According to scalar-relativistic ωB97M-V, the Be–Pd pair (neutral atoms, isolated) (lowest-lying state found, central collision (b = 0), energy in the centre-of-mass frame) (remark: not checked against measurements) has a distance of closest approach at 1000 eV of 0.3579 angstrom and a distance of closest approach at 3000 eV of 0.2208 angstrom.
According to PBEsol on HSE06 geometries, an O vacancy with added 2 H (charge +2; 1.0 Å into the amorphous SiO2 from the interface; nearest its centre are H at 1.3 Å, Si at 1.6 Å and O at 1.8 Å) in a stack of amorphous SiO2 on amorphous InGaZnO4 (remark: atoms' shifts narrowly missed their lab check; one small model of the interface; includes a wider rearrangement of the stack) has a defect-induced initial-state O 1s core-level shift for one atom 2.5 Å from the defect center of 0.90 eV, a defect-induced initial-state O 1s core-level shift for one atom 2.8 Å from the defect center of 1.21 eV, a defect-induced initial-state O 1s core-level shift for one atom 3.1 Å from the defect center of 0.76 eV, a defect-induced chemical shift of the oxygen 1s binding energy (initial state, one atom, lower-valued of 2 environments at 3.2 Å from the defect centre) of 0.31 eV, an initial-state O 1s core-electron binding energy shift (ΔCEBE) induced by the defect on one atom lying 3.2 Å from its centre, the higher in value of 2 classes at that radius of 0.51 eV and a defect-induced initial-state In 3d core-level shift for one atom 3.4 Å from the defect center of 1.47 eV.